{"formula": "potassium niobate/La0.5Bi0.5LuO3, coherently strained to (001)-oriented PbSnO3", "xc": "a dielectric-dependent hybrid + spin-orbit coupling", "remark": "this method failed a lab check: barrier for electrons", "E_c(La0.5Bi0.5LuO3) - E_c(KNbO3) [eV]": 1.78}
{"formula": "strontium oxide (100) with a calcium(100) overlayer", "xc": "r²SCAN+rVV10", "minimum atom–atom distance between film and substrate [Å]": 2.43, "interface dipole potential [eV]": 2.82}
{"formula": "Fm-3m SrCl2(110) on R-3m KDyS2(10-14)", "xc": "r²SCAN+rVV10 with HSE06 band edges", "remark": "4f levels left out", "E_v(SrCl2) - E_v(KDyS2) [eV]": -2.32, "E_c(SrCl2) - E_c(KDyS2) [eV]": 1.17}
{"formula": "Pnma SnSe(100) on F-43m BeTe(110)", "xc": "r²SCAN+rVV10", "W_sep [J m-2]": 0.250, "minimum atom–atom distance between film and substrate [Å]": 3.52, "interface dipole potential [eV]": 0.117}
{"formula": "In2Se3-down/gallium(II) sulfide vdW heterojunction", "xc": "r²SCAN+rVV10", "interlayer binding energy [meV/Å^2]": 11.9, "interlayer distance [Å]": 3.54, "interface dipole energy [eV]": 0.0276}
{"formula": "Fm-3m Pd(111) on I4/mcm CuAl2(101), fit 2", "xc": "r²SCAN+rVV10", "W_sep [J m-2]": 4.28, "minimum atom–atom distance between film and substrate [Å]": 2.33, "ΔΦ (Pd relative to CuAl2) [eV]": 0.647}
{"formula": "R-3c Al2O3(0001) on R-3m RbHoS2(0001)", "xc": "r²SCAN+rVV10", "W_sep [J m-2]": 0.500, "minimum atom–atom distance between film and substrate [Å]": 2.54, "interface dipole potential [eV]": 2.36}
{"formula": "zirconium silicate (100) with a molybdenum(100) overlayer, fit 2", "xc": "r²SCAN+rVV10", "remark": "this method failed a lab check: work of separation", "W_sep [J m-2]": 1.52}
{"formula": "silicon(110)/lanthanum rhodate (100)", "xc": "r²SCAN+rVV10 with HSE06 band edges", "E_v(Si) - E_v(LaRhO3) [eV]": 1.01, "E_c(Si) - E_c(LaRhO3) [eV]": -0.0186}
{"formula": "Si0.0625Ge0.9375/Si0.625Ge0.375 on Si0.375Ge0.625(001)", "xc": "HSE06 + spin-orbit coupling", "E_c(Si0.625Ge0.375) - E_c(Si0.0625Ge0.9375) [eV]": -0.398, "E_v(Si0.0625Ge0.9375) - E_v(Si0.625Ge0.375) [eV]": 0.478, "theoretical bandgap of Si0.0625Ge0.9375 [eV]": 0.769, "theoretical bandgap of Si0.625Ge0.375 [eV]": 0.849}
{"formula": "cobalt(II) fluoride (100) with a beryllium fluoride (10-11) overlayer", "xc": "r²SCAN+rVV10", "W_sep [J m-2]": 0.932, "minimum atom–atom distance between film and substrate [Å]": 1.53, "interface dipole potential [eV]": 1.10}
{"formula": "SrSnO3/PbSnO3 on PbSnO3(001)", "xc": "a dielectric-dependent hybrid + spin-orbit coupling", "remark": "this method failed a lab check: barrier for electrons", "E_c(PbSnO3) - E_c(SrSnO3) [eV]": 0.0226}